Simulation summary

crystal & case & theory & remark & length of the shortest adsorbate-to-surface Se-Co bond [angstrom] \\
\hline
H2Se adsorbed on the clean Co(0001) surface & molecular adsorption, coverage 1.19 nm⁻² & rev-vdW-DF2 & at best metastable, as a reacted form is lower in r2SCAN+rVV10 & 2.39 \\